Calculations on the short-circuited TiN(111)/Pca2_1-Hf0.5Zr0.5O2(001)/TiN(111) heterostructure with each electrode terminated by its Ti plane (8 cation planes thick, ordered alloy, rock-salt TiN strained to fit the film, abrupt single-domain model, polarization counted from cubic fluorite, with 1/6 O removed for each outermost cation at its top interface, polarized away from the top interface) with TASK on r2SCAN+rVV10 geometries (remark: not checked against measurements; the film became distorted at an interface) yield a through-thickness electric field in the film (positive along P, negative against it) of -2.3 MV/cm.